First-principles data

## substitutional C on the O site near the amorphous Al$_2$O$_3$/bixbyite In$_2$O$_3$(001) interface, in the amorphous Al$_2$O$_3$, 0.4 Å away from interface 1
DFT (r2SCAN) results
remark: one site in one model; a metastable level in HSE06; includes a wider rearrangement of the stack; the same calculation in HSE06 missed its lab check
ε(+5/+4) relative to the valence band maximum of bixbyite In$_2$O$_3$: 0.34 eV
ε(0/-1) relative to the valence band maximum of bixbyite In$_2$O$_3$: 1.57 eV